Calculated properties

[r2SCAN meta-GGA] ZnPt₃Ba₃ [Cmcm]: calculated Eg^SOC = 0.00 eV